Computed values

* Ga2InPAs2 (I-4m2): SCAN electron effective mass 0.05 m₀
* Ta2ScYO8 (P2), -1.6% uniaxial strain along [010]: DFT (PBEsol) (remark: doubtful) electron effective mass 4.04 m₀
* W2Mo2S5Se3, sheet, +1.2% uniaxial strain in its plane, at right angles to a shortest lattice vector: GFN1-xTB (tight binding) electron effective mass 0.52 m₀
* Mg2Sb2O5 (P-3m1): DFT-LDA electron effective mass 0.36 m₀
* GaAl2BAs4 (P-42m): DFT-LDA electron effective mass 0.23 m₀
* ordered BaHf0.75Zr0.25S3 (P-1), -2% uniaxial strain along [001]: DFT (PBEsol) electron effective mass 0.28 m₀
* Al2PSb (R3m): PBE+D3(BJ) electron effective mass 0.17 m₀
* In2Sc5N7 (R-3m), +0.75% biaxial strain in the (0001) plane: r2SCAN meta-GGA electron effective mass 0.54 m₀
* orthorhombic tridymite (silicon dioxide) (C2221): revPBE electron effective mass 0.56 m₀ [measured: SiO2 (amorphous): electron mass = 0.5 m_e (film, tunnelling effective mass, thermally grown thin oxide, Fowler-Nordheim tunnelling)]
* LaScAl2O6 (R32): DFT (PBE) electron effective mass 2.15 m₀
* InGa7Se8 (P3m1), +3.6% shear strain between [1-100] and [0001]: r2SCAN+D3(BJ) electron effective mass 0.14 m₀
* ZnCd2Cl6 (C2/m): optB86b-vdW electron effective mass 0.37 m₀
* Ga2InScO6 (R3), +0.75% biaxial strain in the (0001) plane: DFT (PBEsol) electron effective mass 0.28 m₀
* ordered MgSn0.5Ge0.5O3 (R3): DFT (PBEsol) electron effective mass 0.32 m₀
* ordered PbHf0.5Ti0.5O3 (P4mm): DFT (PBE) (remark: doubtful) electron effective mass 0.97 m₀
* Hg2Mg4SeSTe4 (C2): revTPSS electron effective mass 0.14 m₀
* BiSbS3 (C2): DFT (PBEsol) electron effective mass 0.29 m₀
* ordered Hf0.5Zr0.25Ti0.25O2 (R3m), at 8 GPa: DFT (PBE) electron effective mass 2.41 m₀
* vacancy-ordered double perovskite cesium hexaiodoplatinate, +2.4% biaxial strain in the (111) plane: r2SCAN meta-GGA electron effective mass 0.45 m₀
* ordered Ba0.5Sr0.5TiO3 (I4mm), +1.2% biaxial strain in the (001) plane: GLLB-SC electron effective mass 0.81 m₀
* Cu2CsI3 (Cmcm), +2.25% biaxial strain in the (010) plane: DFT (PBEsol) electron effective mass 0.25 m₀
* ordered AlP0.25As0.25Sb0.5 (Cm): PBE+D3(BJ) electron effective mass 0.14 m₀
* Na2ZnSiO4 (sodium zinc orthosilicate) (Pc): DFT (PBE) electron effective mass 0.42 m₀
* ordered BaZr0.5Ti0.5O3 (P4/mmm), +3.6% shear strain between [100] and [001]: DFT (PBE) (remark: doubtful) electron effective mass 0.66 m₀
* SnO2 (stannic oxide) (P6222): WC electron effective mass 0.36 m₀ [measured: SnO2 (P42/mnm): electron mass = 0.3 m_e (density-of-states)]
* ScIn3O6 (R3), +1.6% biaxial strain in the (0001) plane: LAK electron effective mass 0.29 m₀
* ordered BaSn0.5Ge0.5Te2, ultrathin sheet: GLLB-SC electron effective mass 0.31 m₀
* PbPSe3 (P21/c): mBJ (remark: doubtful: the k-points may have missed a band edge, or a crossing of bands) electron effective mass 0.74 m₀
* thortveitite-type cadmium diarsenate: DFT (PBE) (remark: doubtful: the differences between the cells may be largely numerical noise or rounding) electron effective mass 0.27 m₀
* Sn4Se5S3 (Cm), +1% uniaxial strain along [100], other dimensions held: DFT (PBE) electron effective mass 0.37 m₀
* Be2KBO3F2 (R32), -0.8% uniaxial strain along [11-20]: DFT (PBEsol) electron effective mass 0.58 m₀
* ordered Cd0.75Hg0.25S (P3m1), -1% uniaxial strain along [11-20]: DFT (PBEsol) electron effective mass 0.07 m₀